Computed values

According to DFT (r2SCAN), silicon substituting for cobalt at the B20 CoSi(001)–O-terminated α-quartz SiO$_2$(0001) coincidence interface (Co replaced by an antisite 1.7 Å from the interface, coverage one antisite per 1.54 nm², 8 and 7 surface cells matched, relative rotation 0°, SiO$_2$ strained 2.9% and 1.8%) (remark: not checked against measurements; an idealized interface, with no sites tried inside the SiO2; the partner has distorted; r2SCAN probably overstates its magnetism; the host has moments that may be an artifact; the interface was relaxed in a higher electronic state) has a segregation energy from a substitutional site in bulk CoSi (negative if bound) of -3.14 eV.